Calculated properties

trigonal Zn₈S₃Se₃Te₂ [P3m1], Bi substituting for Te (site 1 of 2), 1/6 substitution | r²SCAN | substitution energy 1.96 eV
tetragonal GaAl₃As₂Sb₂ [P-4m2], Zn substituting for Ga, 1/4 substitution | PBEsol+D3 (remark: doubtful: it includes the strain energy of another functional's geometry) | substitution energy 0.54 eV
tetragonal TiMoCo₆ [P4/mmm], Fe substituting for Co (next to 8 Co, 2 Mo and 2 Ti), 1/24 substitution | PET-OMat-S (machine-learned potential) | substitution energy 0.21 eV
tetragonal PtPd₆Au [P4/mmm], Ni substituting for Pt, 1/4 substitution | r2SCAN+rVV10 | substitution energy -0.08 eV
SrLaSi4 [I-4m2], Ba substituting for Sr, 1 in 9 | PET-MAD-S 1.6 (machine-learned potential) | substitution energy 0.22 eV
full-Heusler MnCo₂Ge, Ni substituting for Mn, 1/8 substitution | PBEsol | substitution energy 0.49 eV
trigonal AgAl₅ [P-3m1], Si substituting for Al (site 1 of 3), 1/20 substitution | HSE06 | substitution energy 0.63 eV
trigonal TiTaN [P3m1], C substituting for N, 1/9 substitution | HSE06 | substitution energy 1.26 eV